According to LDA, Sr<sub>2</sub>Sc<sub>2</sub>O<sub>5</sub> in C2/m has a hole effective mass (harmonic mean over directions) of 1.413 m_0.